Computed values

We ran PBEsol on a (001)-oriented surface of SrIn2Bi (space group No. 59) (thickness t = 15.2 Å) and found that its surface energy is 0.52 J/m².

We ran AM05 on a (110)-oriented surface of La2AsTe (space group No. 123) (thickness t = 12.5 Å) (remark: doubtful: it includes the strain energy of another functional's geometry) and found that its surface energy is 0.48 J/m².

When a (110)-oriented surface of Cd2Mn3O8 (space group No. 12) (thickness t = 10.0 Å) is calculated with HSE06 (remark: not the ground state), the surface energy is 1.10 J/m².

We ran HISS on the (0001) surface of Mg3Au2Ag2 (space group R-3m) (20.1 Å film) (remark: doubtful: it includes the strain energy of another functional's geometry) and found that its surface energy is 0.94 J/m².

When a (10-10)-oriented surface of ThNF (space group No. 166) (thickness t = 5.7 Å) is calculated with r2SCAN, the surface energy is 1.53 J/m².

When the (111) surface of L12 YPd3 (space group Pm-3m) (9.4 Å film) is calculated with r2SCAN, the surface energy is 1.51 J/m².

When a (010)-oriented surface of Bi2Te2Se (space group No. 11) (thickness t = 6.5 Å) is calculated with r2SCAN (remark: doubtful: the cell's symmetry or starting geometry may have kept it from a lower structure), the surface energy is 0.28 J/m².

We ran r2SCAN on the (001) surface of Nb4CrN5 (space group I4/m) (6.5 Å film) and found that its surface energy is 1.55 J/m².

When a (100)-oriented surface of Cs2BaI4 (space group No. 12) (thickness t = 13.4 Å) is calculated with PET-MAD-S 1.6 (machine-learned potential), the surface energy is 0.11 J/m².

We ran r2SCAN on a (0001)-oriented surface of MgNiO3 (space group No. 148) (thickness t = 4.5 Å) and found that its surface energy is 1.18 J/m².

When a (110)-oriented surface of PdAu2Sn2Sb2 (space group No. 12) (thickness t = 11.8 Å) is calculated with HSE06 (remark: doubtful: it includes the strain energy of another functional's geometry), the surface energy is 0.63 J/m².

When a (10-10)-oriented surface of TaWCo4 (space group No. 186) (thickness t = 4.0 Å) is calculated with PET-OMat-S (machine-learned potential), the surface energy is 2.71 J/m².

We ran PET-OMat-S (machine-learned potential) on the (101) surface of CaTaGe (space group P4/nmm) (14.3 Å film) and found that its surface energy is 1.45 J/m².

When the (10-11) surface of V4Cr (space group R-3m) (10.3 Å film) is calculated with HSE06 (remark: doubtful: it includes the strain energy of another functional's geometry), the surface energy is 2.99 J/m².

When the (001) surface of Ca3Mg2In2 (space group Immm) (10.5 Å film) is calculated with HSE12s (remark: doubtful: it includes the strain energy of another functional's geometry), the surface energy is 0.58 J/m².

We ran MS-PBEl on a (10-10)-oriented surface of CsMgBr3 (space group No. 194) (thickness t = 19.6 Å) and found that its surface energy is 0.07 J/m².

When the (11-20) surface of FrCrSe2 (space group R3m) (5.8 Å film) is calculated with PBEsol, the surface energy is 0.38 J/m².

We ran HSE06 on a (010)-oriented surface of NaSO2Br (space group No. 11) (thickness t = 5.5 Å) (remark: doubtful: it includes the strain energy of another functional's geometry) and found that its surface energy is 0.06 J/m².

When the (100) surface of YMnFeGe2 (space group I-4m2) (7.8 Å film) is calculated with MS-B86bl (remark: doubtful: it includes the strain energy of another functional's geometry), the surface energy is 1.56 J/m².

We ran MACE-MPA-0 (machine-learned potential) on a (100)-oriented surface of BaAg2BiAs (space group No. 129) (thickness t = 7.0 Å) and found that its surface energy is 0.50 J/m².

We ran r2SCAN+SOC on a (110)-oriented surface of LaScZn2 (space group No. 123) (thickness t = 7.3 Å) and found that its surface energy is 1.03 J/m².

When a (110)-oriented surface of NaAlF4 (space group No. 63) (thickness t = 3.5 Å) is calculated with vdW-DF-cx (remark: doubtful: it includes the strain energy of another functional's geometry), the surface energy is 0.73 J/m².

When a (010)-oriented surface of V5Pd (space group No. 12) (thickness t = 9.1 Å) is calculated with SevenNet-0 (machine-learned potential), the surface energy is 2.65 J/m².

When a (11-20)-oriented surface of Sn2AsTe (space group No. 160) (thickness t = 8.2 Å) is calculated with PBEsol, the surface energy is 0.44 J/m².